Formula; Space group; System; Theory; Remark; Result; experiment
Hf2TeSH2Br2; Pm; -; evGW0@PBEsol; -; "calculated smallest direct gap 2.683 eV; median photon energy of the optical transitions 6.249 eV"; -
AsCl₂H₅; Imm2, #44; -; HSE06+D3(BJ); -; calculated smallest direct gap 6.319 eV; -
Te₃V; Cmcm, #63; at 1 GPa; r²SCAN+D3(BJ); -; near-Fermi-level density of states (DOS, window half-width ≈ 0.2 eV) 0.446 states/eV per atom; -
InMg₄Pd₃; P4/mmm, #123; -1.2% uniaxial strain along [001]; PET-MAD-S 1.6 (machine-learned potential); -; volume per atom 17.0 Å3/atom; -
Al3GaP4S12Se4; P1; -0.5% biaxial strain in the (001) plane; DFT (r2SCAN); -; me* 0.81 m_0; -
Hf5FeZn4; P4/mmm; -; DFT (r2SCAN); -; lowest optical phonon frequency at Γ (imaginary shown as negative) 44.34 1/cm; -
Ba2Mo3O8; C2/m; -; optB88-vdW; -; magnetic moment per atom 0.45 μB per atom; -
Co2P; I4/mmm; -; PBEsol+DMFT; -; "largest long-lived d-shell local moment in the paramagnetic state 0.086 μB; max. instantaneous d moment 1.356 μB; mass enhancement factor 1.381"; -
Al₄NiRu₃; Cmmm, #65; -; PET-OMat-S (machine-learned potential); -; "Hill-averaged shear modulus GH 102.7 GPa; E_VRH 259.1 GPa; VRH Poisson's ratio 0.262; speed of sound (longitudinal, polycrystalline) 6.572 km s⁻¹; polycrystalline shear wave velocity 3.734 km s⁻¹; Debye temperature ΘD from the average sound velocity 522.4 K"; -
Fe₂In₃Y₄; P2/m, #10; -; MACE-MPA-0 (machine-learned potential); -; lowest optical phonon frequency at Γ (imaginary shown as negative) 69.85 1/cm; -
Ga8N4As3Sb; P3m1; -; DFT (r2SCAN); -; "mass density 5.738 g/cm^3; mean distance to the closest neighbouring atom 2.119 Å; a-axis lattice constant 3.624 Å; unit cell dimension c 24.43 Å; mean distance between the nitrogen site and the 4 closest atoms 2.100 Å"; -
SSe₃Sn₅Te; I4mm, #107; -2% uniaxial strain along [001]; AM05; doubtful: the gap is so narrow that the bands may be crossed or inverted; calculated energy band gap 0.06 eV; -
Rb2MgCaF6; Fm-3m; -; PET-MAD-S 1.6 (machine-learned potential); -; bulk modulus B0 64 GPa; -
CeFN; R3̄m, #166; -; DFT (r2SCAN); -; "hole effective mass mh* harmonically averaged over directions 1.472 m_0; Hill-averaged shear modulus GH 63.00 GPa; E_VRH 163.7 GPa; c11 222.7 GPa; c12 99.31 GPa"; -
In3Se4; R-3m; -1.2% uniaxial strain along [1-100]; r²SCAN+D3(BJ); -; "unit cell dimension c 38.42 Å; mass density 6.246 g/cm^3; mean distance to the closest neighbouring atom 2.714 Å; shortest In–neighbor distance in the first coordination shell 2.639 Å; longest In–neighbour distance in the first coordination sphere 2.828 Å; mean lateral strain ε_lat 0.369 %"; unstrained In3Se4 (layered rhombohedral, R-3m): a = 3.964, c = 39.59 Å
AgGaS₂; P3m1, #156; -; HISS; -; "calculated smallest direct gap 2.488 eV; hole effective mass mh* harmonically averaged over directions 0.518 m_0"; AgGaS2 (I-42d): band gap 2.76 eV (298 K)
AuIr₃Y₄; P4/mmm, #123; at 1.5 GPa; vdW-DF; doubtful; near-Fermi-level density of states (DOS, window half-width ≈ 0.2 eV) 0.451 states/eV per atom; -
spinel Ga₂O₄Zn; -; -; TASK; -; hole effective mass mh* harmonically averaged over directions 1.577 m_0; -
CaSn2Te3; Immm; -; DFT (PBEsol); without LO-TO splitting; maximum zone-center phonon frequency (no LO-TO splitting) 173 1/cm; -
Ga₃Zn; P4/mmm, #123; +1% uniaxial strain along [110]; rMGGAC; doubtful: the run may have ended in a false, metastable or unconverged electronic or spin state; "near-Fermi-level density of states (DOS, window half-width ≈ 0.2 eV) 0.358 states/eV per atom; mean carrier speed at the Fermi energy 13.13 10⁵ m/s"; -
HgS₄SnZn₂; I4̄2m, #121; -3% biaxial strain in the (001) plane, other dimensions held; hybrid DFT (HSE06); -; calculated energy band gap 1.74 eV; -
Ti4Mn3Fe; P4/mmm; +1% biaxial strain in the (100) plane; DFT (r2SCAN); -; volume per atom 13.1 Å3/atom; -
Cl₂I₂K₂Mg; I4/mmm, #139; at 1 GPa; GW (G₀W₀@PBEsol); -; "calculated smallest direct gap 6.059 eV; median photon energy of the optical transitions 10.44 eV"; -
Ca2AgPt3; R-3m; -; MACE-MPA-0 (machine-learned potential); -; bulk modulus B0 99 GPa; -